DFT results

Formula; Space group; Method; Atomic volume [Å³/atom]
Sr₂NbTiO₆; No. 123; PBEsol; 12